First-principles data

As₂Nb₃Rh₂ (C2/m) by r2SCAN+rVV10 => density 9.56 g/cm³, energy above competing phases 86 meV/atom, cohesive energy 6.06 eV/atom, states at Fermi level 0.43 per eV per atom
O₉V₂W₂ (R-3c) by HSE06 hybrid DFT => calculated least direct gap 0.78 eV
AlPO4 (P-1) by r2SCAN meta-GGA => shear modulus 45 GPa, Young's modulus 104 GPa [measured: AlPO4 (berlinite, P3121): shear modulus = 33 GPa (single crystal, 298 K, isotropic average)]
Mn2Ir (I4/mmm), (103) surface by r2SCAN meta-GGA => surface energy 2.10 J/m²